Calculated properties

Compound	System	Theory	Remark	Minimum Ta–N bond length [Å]	d_max(Ta–N) [Å]	Interatomic distance of the Ta-O bond (substrate to adsorbate) [Å]
bare cubic TaN(100), distorted	surface Ta atom (bonded to 5 N, and to O of the adsorbate; 0.3 Å below the adsorbate-free surface's top heavy atom) beside reacted MoOCl4 (split into Cl4Mo (on N and Ta) and O (on Ta)), coverage 0.65 per nm²	r2SCAN+rVV10	the thin slab distorts; the surface is metastable, as it has a lower form; other products may be lower	2.15	2.48	1.79